Task: estimate the r²SCAN+SOC result for the Pd8Zn2Sb (110) surface (#12) (7.7 Å film) (remark: doubtful: it includes the strain energy of another functional's geometry).
Answer: specific surface energy 1.53 J m⁻²

Q: What does r²SCAN+rVV10 give for a neutral Si vacancy in Zr6MnSi2 (P31m) (27-atom cell, from the pure elements)?
A: The formation energy is 3.59 eV.

Q: What does MS-B86bl give for a sheet of Zr2TaSnSe8?
A: The density of electronic states g(E) within roughly 0.4 eV on either side of the Fermi level is 0.229 states/eV per atom.

Task: estimate the r²SCAN result for a Ti dopant on a Hf site in VHf2TaC4 (#166) (1 in 8).
Answer: lattice parameter a 3.158 angstrom, c-axis length 30.76 angstrom, ⟨d⟩ from the doped site to its 6 NNs 2.229 angstrom and ΔV_atom/V_atom -1.144 %

Q: What does HSE06 give for La2VAsO8 (#119)?
A: The E_f is -2.87 eV per atom.

Task: estimate the r²SCAN result for Mg substituting for In (site 3 of 3) in InAlP2 (Pm) (1 in 6).
Answer: lattice parameter a 7.028 angstrom, b 3.949 angstrom, c-axis length 9.871 angstrom, ⟨d⟩ from the doped site to its 4 NNs 2.509 angstrom and ΔV_atom/V_atom -0.515 %

Task: estimate the r²SCAN result for Fe substituting for Cu in Au3Cu2 (I4/mmm) (1 in 10).
Answer: density of electronic states g(E) within roughly 0.4 eV on either side of the Fermi level 0.345 states/eV per atom, near-E_F spin polarization -23.37 %, net μ_spin per cell 3.321 Bohr magnetons and highest spin magnetic moment among all atomic sites 3.308 Bohr magnetons

Q: What does HSE06 give for Mg3ZnSe3Te (#6)?
A: The average volume per atom is 27.2 Å^3/atom.

Q: What does r²SCAN+D3(BJ) give for a Si dopant on a Ga site (site 1 of 6) in Ga2TeS (#8) (1 in 18)?
A: The computed max. energy gap near E_F is 1.482 eV and the computed electronic gap between occupied and empty levels is 0.000 eV.

As measured, SiO2 (amorphous) has an ionisation energy of 9.4 eV.
Task: estimate the MS0 result for the (001) surface of SiO2 (P21/c) (4.1 Å film).
Answer: ionisation energy 8.59 eV

Task: estimate the HSE06 result for a Mo dopant on a Ge site in tetragonal GeO2 (1 in 8) (remark: doubtful: two programs disagree under PBEsol).
Answer: highest spin magnetic moment among all atomic sites 1.224 Bohr magnetons

Q: What does vdW-DF3-opt2 give for Cu2NiAl3 (#123)?
A: The density of electronic states g(E) within roughly 0.4 eV on either side of the Fermi level is 0.228 states/eV per atom.